DFT (PBEsol) gives Be₂Hg₃SSe₄ (R3m) a mean atomic volume of 23.1 Å³ per atom.
MEAM (force field) gives PtCu₃ (Pm3̄m) (uniaxial strain ε = +1.5% along [110]) an E(ε) − E(0) of 1.114 meV/atom and a σ (uniaxial, tension positive) of 1.814 GPa.